Sc2Zr5O13 (space group P1) by r2SCAN meta-GGA -> maximum longitudinal piezoelectric stress coefficient 1.62 C/m2, maximum longitudinal piezoelectric strain coefficient 9.1 pC/N, largest g33 over all crystal orientations 30.6 mV m/N, highest piezoelectric charge constant in shear 11.8 pC/N, hydrostatic piezoelectric coefficient dh 3.5 pC/N, max. k_t² 3.2 %
Li2CoGeO4 (space group Pc) by r2SCAN+U -> maximum longitudinal piezoelectric stress coefficient 0.93 C/m2, maximum longitudinal piezoelectric strain coefficient 9.7 pC/N, highest piezoelectric charge constant in shear 12.6 pC/N, hydrostatic piezoelectric coefficient dh 1.3 pC/N, maximum effective transverse piezoelectric coefficient e31,f 0.74 C/m2
InCrTeO6 (space group P321) by r2SCAN meta-GGA -> maximum longitudinal piezoelectric stress coefficient 0.14 C/m2, maximum longitudinal piezoelectric strain coefficient 0.7 pC/N, highest piezoelectric charge constant in shear 1.7 pC/N, hydrostatic piezoelectric coefficient dh 0.0 pC/N, maximum effective transverse piezoelectric coefficient e31,f 0.26 C/m2
NiAlTeO6 (space group Pc) by r2SCAN+U -> maximum longitudinal piezoelectric stress coefficient 0.36 C/m2, maximum longitudinal piezoelectric strain coefficient 2.4 pC/N, highest piezoelectric charge constant in shear 4.4 pC/N, hydrostatic piezoelectric coefficient dh 1.3 pC/N, maximum effective transverse piezoelectric coefficient e31,f 0.55 C/m2
Cs4FeMo3O12 (space group Cc) by r2SCAN+U -> maximum longitudinal piezoelectric stress coefficient 0.16 C/m2, maximum effective transverse piezoelectric coefficient e31,f 0.30 C/m2, hydrostatic piezoelectric coefficient dh 2.0 pC/N
Bi2FeGaO6 (space group R3) by r2SCAN+U -> maximum longitudinal piezoelectric stress coefficient 5.23 C/m2, maximum longitudinal piezoelectric strain coefficient 143.5 pC/N, highest piezoelectric charge constant in shear 281.75 pC/N, hydrostatic piezoelectric coefficient dh 28.8 pC/N, minimum principal strain per unit electric field along the polar axis 5.5 pC/N, maximum effective transverse piezoelectric coefficient e31,f 7.90 C/m2